Computed values

Formula; Symmetry; Functional; Result
Cs(HF)(H2PO4); Pbca; r2SCAN; "minimum hydrogen–oxygen bond distance d_min 1.01 Å; minimum hydrogen–fluorine bond distance d_min 1.03 Å; minimum phosphorus–oxygen bond distance d_min 1.51 Å; minimum cesium–fluorine bond distance d_min 3.02 Å"
Co3Pt7; C2/m; r2SCAN; "minimum cobalt–platinum bond distance d_min 2.62 Å; nearest-neighbour spacing d(Pt–Pt) 2.70 Å"